HSE06, as a correction to r2SCAN+rVV10 run on MnMo2Te4 (C2/m), (20-1) slab finished: HSE06 depth of the valence band maximum below the vacuum level = 4.86 eV, hybrid-functional (HSE06) electron affinity at the most stable facet = 4.00 eV